Simulation summary

The band of the Si-O stretch of OH bonded to Si (one mode per cell) at the reacting site after the step O-SiMe3* + InMe3 → O-InMe2* + SiMe4 (earlier: SiMe3(NMe2) binds at O-H and loses NMe2 as HNMe2) on low-cristobalite SiO$_{2}$(101) (single-silanol coverage: 4.9 nm⁻²) (cell area 1.6 nm²) was studied in DFT-PBEsol (remark: such values missed their lab check in r2SCAN+rVV10; another conformer than in r2SCAN+rVV10; the product may have lower forms), where its harmonic frequency equals 905 cm-1.
Si on Hf's site next to Y on Hf's site in HfO2 [Pca21] (charge 0, spin 1/2, about C1 symmetry, nucleus: O with 2 Hf at 1.99 to 2.05 Å and 1 O at 2.19 Å, with the most spin) was studied in PBEsol on HSE06 geometries (remark: a lower, rearranged state exists; the electron may be partly the host's own), where its isotropic part of the ¹⁷O hyperfine tensor equals -25.6 MHz, its ¹⁷O dipolar hyperfine coupling T (A∥ = a$_{iso}$ + 2T) equals -78.4 MHz, its C$_{Q}$(¹⁷O) equals -7.99 MHz and its Voronoi spin population of the atom equals 0.501 electrons.
a Ge dangling bond (backed by three O) with added F near the interface of GeO2 on Ge(110) (2.0 Å into the amorphous GeO2 from interface 2) was studied in DFT-HSE06 (remark: one site in one model; the site was built around H, so may be tight; a lower structure may be missing; not checked against measurements), where its binding energy E$_{b}$ referenced to an isolated F atom, positive for a bound state, with the defect charge unchanged at 0 equals 5.01 eV, its E$_{b}$ vs. free F atom (E$_{F}$ = E$_{V}$ of Ge, positive if bound) equals 5.01 eV, its energy gained on binding a free fluorine atom when the Fermi level lies at germanium mid-gap equals 5.01 eV and its E$_{bind}$ (isolated F atom reference, E$_{F}$ = E$_{CBM}$(Ge), > 0 if bound) equals 4.92 eV.
Silver incorporated on the niobium sublattice in ferroelectric LiNbO$_{3}$ was studied in DD-RSH-CAM (remark: a further charge may be stable), where its lowest stable charge state equals -4 e.
Within r²SCAN+rVV10, a supported Pt_5 cluster on 1L PtSe$_{2}$ (1T polytype) (lowest-energy structure lying parallel to the surface) is found to have a minimum intra-cluster Pt-Pt bond length of 2.53 angstrom, a shortest distance to a surface Se atom of 2.31 angstrom, a net Bader charge of the cluster of -0.40 e, a net spin magnetisation of the cluster by Hirshfeld partitioning of 1.1 μB and a cluster adhesion energy referenced to the unrelaxed gas-phase cluster in its supported shape (positive means bound) of 5.76 eV.
Within LAK ΔSCF on r²SCAN geometries, a Ti atom (bonded to 4 N at 2.08 to 2.12 Å and 2 O at 2.17 to 2.41 Å; bonded to the added N; in the electrode's outer plane that the polarization points away from) at N on O's site (1.3 Å outside the electrode's outer plane that the polarization points away from) in a stack of orthorhombic Hf$_{0.5}$Zr$_{0.5}$O$_{2}$ thin film between (111)-oriented TiN electrodes, with 5.6 additional oxygen atoms per square nanometer (remark: atoms' shifts narrowly missed their lab check; one small model of the interface; the oxide has a head-to-head domain wall) is found to have a Ti 2p3/2 core-electron binding energy (CEBE) from the Fermi level, with one-line calibration to experiment of 454.89 eV and an E$_{B}$(Ti 2p) − mean E$_{B}$(Ti 2p, defect-free electrode interior) of -0.13 eV.
ZrN [Fm-3m] (under a constant hydrostatic tension of 2 GPa, in tension along [100], other stresses relaxed, stress and strain counted from the hydrostatic state) was studied in DFT-r2SCAN, where its enthalpy per atom at 1% tensile strain relative to zero strain equals 1.7 meV per atom, its enthalpy per atom at 2.5% tensile strain relative to zero strain equals 10.3 meV per atom, its enthalpy per atom at 5% tensile strain relative to zero strain equals 37.6 meV per atom and its enthalpy per atom at 7.5% tensile strain relative to zero strain equals 77.1 meV per atom.
Within DFT-r2SCAN, Ta transport along the Σ9 (221) symmetric [1$\bar{1}$0]-tilt grain boundary in face-centered cubic Rh (remark: this method missed its lab check) is found to have a migration energy of the substitutional tantalum–rhodium vacancy complex along [1$\bar{1}$0] of 1.25 eV, a migration energy of the substitutional tantalum–rhodium vacancy complex along [11$\bar{4}$] of 1.34 eV, a migration activation energy E$_{m}$ of interstitial(cy) Ta parallel to [1$\bar{1}$0] of 1.10 eV and a migration activation energy E$_{m}$ of interstitial(cy) Ta parallel to [11$\bar{4}$] of 1.54 eV.
Within DFT-r2SCAN, an O vacancy near the interface of amorphous SiO2 on β-Ga2O3(-201) (1.2 Å into the β-Ga2O3 from interface 2, at a site bonded to 3 Ga + 1 Si) (remark: one site in one model; not converged with the cell's size; the same calculation in HSE06 missed its lab check) is found to have a (+2/0) defect level above E$_{V}$ of β-Ga$_{2}$O$_{3}$ of 2.45 eV.
Within DD-r²SCAN, an indium interstitial in zinc-blende InP [F$\bar{4}$3m] (overall spin moment 1 μB when the defect charge is +2, 0 μB when it is +1) is found to have a generalised configuration coordinate offset ΔQ between the +2 and +1 charge states of 1.65 amu^½ Å and a ΔR$_{max}$ between charge states +2 and +1 of 0.08 angstrom.
Within ωB97M-V/C-PCM//B3LYP-D4, the wet-etch reaction in which liquid water breaks the Ge-Ge bond of germanium modeled as a Ge(OH)$_{2}$F-GeH$_{3}$ cluster (associative reaction in pure water with 3 more waters included explicitly) (remark: this method missed its lab check) is found to have a Gibbs free energy of association of the separated reactants into the reactant complex at 25 °C of 17.2 kJ/mol, a G$_{rel}$ of the 1st TS (Ge–O formation with 2-fold H transfer, 25 °C, separated reactants as reference) of 61.7 kJ/mol, a G$_{rel}$ of the 1st intermediate (adduct, T = 25 °C, referenced to separated reactants) of 52.4 kJ/mol, a ΔG(separated reactants → TS2) for Ge–Ge bond cleavage at 25 °C of 164.0 kJ/mol and a ΔG(separated reactants → Int2) at 25 °C, with the bond cleaved and a new substituent on the central atom of 161.2 kJ/mol.
An O atom (bonded to 4 Zn; 3.86 Å from the defect) at interstitial H (charge -1; as a hydroxyl; nearest metals Zn at 2.5 Å, Zn at 2.5 Å, Zn at 2.8 Å, Zn at 2.9 Å and Ga at 3.0 Å) in a-Ga-Zn-O (cation ratio Ga:Zn = 1:5) was studied in LAK on r²SCAN geometries (remark: such values missed their lab check; a learned potential made the glass; metals trap two of the electrons, and in HSE06 such forms are almost never as stable as charge +1; includes a lasting rearrangement of the glass), where its ¹⁷O QCC (C_Q) equals 2.96 MHz.